DFT results

formula  system  theory  remark  E_ad (negative values indicate attraction to the surface) [eV]
butanal adsorbed on amorphous SiO2 with 4.1 OH per nm²  coverage 0.69 per nm², intact  HSE06-D3//r2SCAN+rVV10  the same calculation in r2SCAN+rVV10 missed its lab check; one small patch, and a learned potential made the glass; the surface is metastable, as it has a lower form; at best metastable, as a reacted form is lower in r2SCAN+rVV10  -1.24
MoF6 adsorbed on fluorinated monoclinic HfO2(001), with 7.6 bridging F per nm²  coverage 0.95 per nm², intact  RPBE-D3//r2SCAN+rVV10  not checked against measurements; partly dissociated, with a bond stretched by over 18%; one of several forms of this termination; the surface is metastable, as it has a lower form; at best metastable, as a reacted form is lower in r2SCAN+rVV10  -0.46